First-principles data

DFT-r2SCAN run on Ga₃V₄Y₂C₃ (C2/c, no. 15) finished: nearest neighbours (V–C) = 2.01 Å, nearest neighbours (Y–C) = 2.43 Å, nearest neighbours (Ga–Ga) = 2.69 Å
r2SCAN+rVV10 run on SnBi2As3 (I4/mmm) finished: nearest neighbours (Sn–As) = 2.88 Å, nearest neighbours (Bi–As) = 2.94 Å
DFT-r2SCAN run on Al₂Pt₃Rh (Pmc2₁, no. 26) finished: nearest neighbours (Rh–Al) = 2.52 Å, nearest neighbours (Pt–Al) = 2.54 Å
DFT-r2SCAN run on OsZrP (P6̄2m, no. 189) finished: nearest neighbours (Os–P) = 2.47 Å, nearest neighbours (Zr–P) = 2.68 Å
r2SCAN+rVV10 run on C₆H₇BrO₄ (P2₁, no. 4) finished: nearest neighbours (C–H) = 1.09 Å, nearest neighbours (C–O) = 1.20 Å, nearest neighbours (C–Br) = 2.03 Å
DFT-r2SCAN run on InTiCo₂ (Fm3̄m, no. 225) finished: nearest neighbours (Co–In) = 2.63 Å, nearest neighbours (Co–Ti) = 2.63 Å
r2SCAN+rVV10 run on BiMg₂Rb₂Sb (P4mm, no. 99) finished: nearest neighbours (Mg–Sb) = 2.93 Å, nearest neighbours (Mg–Bi) = 2.98 Å, nearest neighbours (Rb–Bi) = 3.73 Å, nearest neighbours (Rb–Sb) = 3.73 Å
DFT-r2SCAN run on Ga₂FeTi₈ (Immm, no. 71) finished: nearest neighbours (Ti–Fe) = 2.33 Å, nearest neighbours (Ti–Ga) = 2.76 Å, nearest neighbours (Ti–Ti) = 2.79 Å
r2SCAN+U run on K2MnU3O11 (R-3c) finished: nearest neighbours (U–O) = 1.91 Å, nearest neighbours (Mn–O) = 2.20 Å, nearest neighbours (K–O) = 2.80 Å
r2SCAN+rVV10 run on LaAgCs₂Br₆ (Fm3̄m, no. 225) finished: nearest neighbours (Ag–Br) = 2.80 Å, nearest neighbours (La–Br) = 2.90 Å, nearest neighbours (Cs–Br) = 4.03 Å
DFT-r2SCAN run on SnGa₃Au₄Ba₂ (P4̄m2, no. 115) finished: nearest neighbours (Au–Ga) = 2.63 Å, nearest neighbours (Au–Sn) = 2.78 Å, nearest neighbours (Ba–Au) = 3.51 Å
r2SCAN+rVV10 run on ZnIn₂Te₄ (zinc indium telluride) (I4̄2m, no. 121) finished: nearest neighbours (Zn–Te) = 2.66 Å, nearest neighbours (In–Te) = 2.80 Å